{"compound": "gadolinium niobate (GdNbO4)", "space_group": "C2/c", "system": "P at the O position (P_O) (3-fold site), 1 in 16", "method": "GGA-PBEsol", "lattice constant a [Å]": 7.177, "lattice constant b [Å]": 11.30, "lattice constant c [Å]": 5.170, "mean distance from the doped site to its nearest neighbour [Å]": 2.405, "change in volume per atom [%]": 4.263}
{"compound": "Al3GeIrSnY3", "space_group": "P3", "method": "r2SCAN meta-GGA", "lattice constant a [Å]": 7.110, "lattice constant c [Å]": 4.264}
{"compound": "Al4GaPt", "space_group": "Fddd", "method": "r2SCAN meta-GGA", "lattice constant a [Å]": 8.414, "lattice constant b [Å]": 8.414, "lattice constant c [Å]": 11.92}
{"compound": "Cd4MgTe6Zn", "space_group": "P3m1", "system": "Sb at the Te position (Sb_Te) (site 5 of 6), 16.7% Sb", "method": "r2SCAN meta-GGA", "lattice constant a [Å]": 4.510, "lattice constant c [Å]": 22.93, "mean distance from the doped site to its 4 nearest neighbours [Å]": 2.851, "change in volume per atom [%]": -0.722}